## ordered Mg0.5Zn0.5O (space group Pmc2_1), N(O), ordered alloy structure, 2a position with a local environment of 2 Mg and 2 Zn, site–neighbour distances averaging 1.98 Å
DD-RSH-CAM results
shortest N–Zn bond length, q = 0: 1.99 Å
displacement of N from the lattice site in charge state 0: 0.10 Å
shortest N–Zn bond length, q = -1: 1.92 Å
displacement of N from the lattice site in charge state -1: 0.04 Å